Calculated properties

With DFT-PBEsol, we obtain for the (010) surface of SnGeO4 [P21/c] (9.4 Å film) a computed direct band gap of 1.472 eV.
Calculations on a (101̄1)-oriented surface of Ta₂VN₃ [P6̄2m] (7.2 Å thick layer) with DFT-r2SCAN (remark: doubtful: it includes the strain energy of another functional's geometry) yield an E_surf of 2.5 J m-2.
With DFT-r2SCAN, we obtain for a neutral Mo-on-Al antisite (next to 9 Al and 3 Nb) in NbMoAl10 [R-3] (48-atom cell, from the pure elements) a formation enthalpy of 0.2 eV.
Calculations on the (11-20) surface of CdIn4As4S [R3m] (6.5 Å film) with DFT-PBE yield an electron affinity (EA) of 4.3 eV.
Calculations on a (311)-oriented surface of PdAl₂ [Fm3̄m] (3.6 Å thick layer) with DFT-PBEsol yield a work function of 4.2 eV.
Calculations on DyLuZn₁₇ [R3m] with DFT-PBEsol yield a heat of formation of -0.2 eV/atom.
With DFT-PBE, we obtain for a Zn substitutional on Al (Zn_Al) in C16 Al₂Cu (1 of 16 replaced) a density of states within about 0.4 eV of the Fermi energy of 0.359 states/eV per atom.
Calculations on the (110) surface of Si2CGe [Pmn21] (9.2 Å film) with revPBE yield a computed electronic band gap of 0.0 eV.
Calculations on Zr₅TiO₆ [P6̄] with DFT-PBEsol (remark: doubtful: it includes the strain energy of another functional's geometry) yield a heat of formation of -2.9 eV/atom.
With PET-OMAD-S (machine-learned potential), we obtain for a (100)-oriented surface of AgCuAs₂S₂ [Pmn2₁] (7.8 Å thick layer) an E_surf of 0.4 J m-2.
Calculations on the neutral As vacancy (V_As) (5-fold site) in TaAs₂ (tantalum diarsenide) [C2/m] (biaxially strained by -0.8% in the (010) plane, supercell of 36 atoms, arsenic-rich) with DFT-PBEsol yield a formation enthalpy of 3.2 eV.
Calculations on a 2D sheet of PdPtBr₄ with DFT (LDA) (remark: doubtful: it includes the strain energy of another functional's geometry) yield a heat of formation of -0.5 eV/atom.
With DFT-PBEsol, we obtain for a (101̄0)-oriented surface of NiAs-type palladium monoantimonide (10.6 Å thick layer) a computed electronic band gap of 0.0 eV. Experiment gives bulk PdSb (B8_1, P63/mmc) a band gap of 0 eV (a metal, no gap).
Calculations on a sheet of hexagonal GeSb2Te4 [R-3m] (1 layer) with DFT (LDA) yield a VBM depth below vacuum of 4.3 eV.
Calculations on N substituting for O in CaSeO4 [I41/a] (1 in 16) with DFT-PBE yield a total spin magnetic moment of the cell of 1 Bohr magnetons and a maximum site-projected spin moment of 0.893 Bohr magnetons.
Calculations on TiAl₄ [R3̄m] with DFT-PBE yield an a-axis lattice constant of 2.939 Å, a lattice parameter c of 33.55 Å, a ρ_calc of 3.092 g/cm3, a mean nearest-neighbour distance of 2.794 Å and a separation of the closest pair of atoms of 2.781 Å.